DFT results

## Ba3 Mn2 Nb1 O9 (space group C2/m)
r2SCAN+U results
effective electron mass in the b direction: 0.59 m_0
electron effective mass at 21° from [101]: 0.98 m_0
conduction-band effective mass along the [10−1] axis: 11 m_0